Computed values

Formula; Symmetry; System; Method; Result; experiment
Mn2In2O7; Fd-3m; gap: HSE06, wavelength: 589, thickness: 200; r2SCAN+U with independent particles and HSE06's gap; "spread of the absorption onset energy E_onset between polarisations 0.00 eV; optical absorption coefficient α at 589 nm 0.00 per μm; photovoltaic efficiency limit for an absorber thickness of 200 nm 2.0 %; high-frequency dielectric constant ε∞ in the independent-particle approximation 6.02; Abbe number 11.3"; -
InGaSe₃; No. 169; -; r2SCAN+rVV10 with independent particles and HSE06's gap; "spread of the absorption onset energy E_onset between polarisations 0.08 eV; high-frequency dielectric constant ε∞ in the independent-particle approximation 6.92; photovoltaic efficiency limit for an absorber thickness of 500 nm 13.3 %; optical absorption coefficient α at 589 nm 0.00 per μm"; -
cubic Sc2O3; Ia-3; gap: HSE06, wavelength: 589, thickness: 500; r2SCAN with independent particles and HSE06's gap; "spread of the absorption onset energy E_onset between polarisations 0.00 eV; optical absorption coefficient α at 589 nm 0.00 per μm; photovoltaic efficiency limit for an absorber thickness of 500 nm 0.0 %; high-frequency dielectric constant ε∞ in the independent-particle approximation 3.91; Abbe number 41.5"; electronic permittivity = 4 (from n squared)
TeO₃; No. 167; -; r2SCAN with independent particles and HSE06's gap; "spread of the absorption onset energy E_onset between polarisations 0.07 eV; high-frequency dielectric constant ε∞ in the independent-particle approximation 4.66; photovoltaic efficiency limit for an absorber thickness of 500 nm 5.8 %; optical absorption coefficient α at 589 nm 0.00 per μm"; -
Ca₅Ga₂As₆; No. 55; gap: HSE06, wavelength: 1100, thickness: 500; r2SCAN with independent particles and HSE06's gap; "spread of the absorption onset energy E_onset between polarisations 0.09 eV; optical absorption coefficient α at 1100 nm 0.23 per μm; photovoltaic efficiency limit for an absorber thickness of 500 nm 14.7 %; high-frequency dielectric constant ε∞ in the independent-particle approximation 10.21"; -
chalcopyrite-type ZnGeP₂; -; gap: own, wavelength: 589, thickness: 500; r2SCAN with independent particles and r2SCANh's gap; "spread of the absorption onset energy E_onset between polarisations 0.08 eV; optical absorption coefficient α at 589 nm 0.00 per μm; photovoltaic efficiency limit for an absorber thickness of 500 nm 10.0 %; high-frequency dielectric constant ε∞ in the independent-particle approximation 9.80"; electronic permittivity = 10.07 (chalcopyrite)
orthorhombic Ca2Si; Pnma; gap: HSE06, wavelength: 589, thickness: 500; r2SCAN with independent particles and HSE06's gap; "spread of the absorption onset energy E_onset between polarisations 0.51 eV; optical absorption coefficient α at 589 nm 48.48 per μm; photovoltaic efficiency limit for an absorber thickness of 500 nm 17.0 %; high-frequency dielectric constant ε∞ in the independent-particle approximation 12.69"; -
InAl₂N₃; No. 36; gap: HSE06, wavelength: 589, thickness: 500; r2SCAN with independent particles and HSE06's gap; "spread of the absorption onset energy E_onset between polarisations 0.07 eV; optical absorption coefficient α at 589 nm 0.00 per μm; photovoltaic efficiency limit for an absorber thickness of 500 nm 1.1 %; high-frequency dielectric constant ε∞ in the independent-particle approximation 4.72; Abbe number 23.3"; -
ordered CaHg₀.₅Cd₀.₅S₂; No. 121; -; r2SCAN+rVV10 with independent particles and HSE06's gap; "spread of the absorption onset energy E_onset between polarisations 0.00 eV; high-frequency dielectric constant ε∞ in the independent-particle approximation 4.78; photovoltaic efficiency limit for an absorber thickness of 500 nm 8.1 %; optical absorption coefficient α at 589 nm 0.00 per μm"; -
K2LiNbSe4; Fddd; -; r2SCAN+rVV10 with independent particles and HSE06's gap; "spread of the absorption onset energy E_onset between polarisations 0.24 eV; high-frequency dielectric constant ε∞ in the independent-particle approximation 5.04; photovoltaic efficiency limit for an absorber thickness of 500 nm 8.4 %; optical absorption coefficient α at 589 nm 0.00 per μm"; -
wurtzite-derived Zn₂PN₃; -; gap: HSE06, wavelength: 589, thickness: 500; r2SCAN with independent particles and HSE06's gap; "spread of the absorption onset energy E_onset between polarisations 0.10 eV; optical absorption coefficient α at 589 nm 0.00 per μm; photovoltaic efficiency limit for an absorber thickness of 500 nm 0.0 %; high-frequency dielectric constant ε∞ in the independent-particle approximation 4.59; Abbe number 40.2"; -
BaY₂O₄; No. 62; gap: HSE06, wavelength: 589, thickness: 500; r2SCAN with independent particles and HSE06's gap; "spread of the absorption onset energy E_onset between polarisations 0.17 eV; optical absorption coefficient α at 589 nm 0.00 per μm; photovoltaic efficiency limit for an absorber thickness of 500 nm 0.0 %; high-frequency dielectric constant ε∞ in the independent-particle approximation 3.78; Abbe number 42.9"; -